Calculated properties

formula & symmetry & case & method & average outward movement of the atoms coordinating the defect site [angstrom] & largest displacement of a host atom [angstrom] \\
\hline
orthorhombic Mg$_{5}$Y$_{6}$Bi & Immm & neutral V$_{Mg}$ (site 2 of 3), 24-atom host supercell & r2SCAN meta-GGA & -0.118 & 0.148 \\